Task: estimate the r2SCAN result for cubic O6 Ru1 Sr2 Tl1 (Fm-3m, No. 225) (remark: not the ground state; doubtful).
Answer: directional harmonic mean hole mass ⟨1/mh*⟩⁻¹ 1.864 m_e

Task: estimate the PBEsol+D3(BJ)-ATM result for tetragonal N2 Sn1 Sr1 (I-42d, No. 122).
Answer: directional harmonic mean hole mass ⟨1/mh*⟩⁻¹ 0.587 m_e and ω_max(Γ) of the simulation cell 669.3 cm⁻¹

Task: estimate the r2SCAN result for HfSnS4 (Pnc2).
Answer: directional harmonic mean hole mass ⟨1/mh*⟩⁻¹ 0.376 m_e, ω_max(Γ) of the simulation cell 380.8 cm⁻¹ and mixing energy relative to SnS2 and HfS2 in the Pbcn structure 10.53 meV/atom

Task: estimate the TASK result for trigonal K3 Mo1 Na1 O8 W1 (P3m1, No. 156) (remark: doubtful).
Answer: directional harmonic mean hole mass ⟨1/mh*⟩⁻¹ 3.776 m_e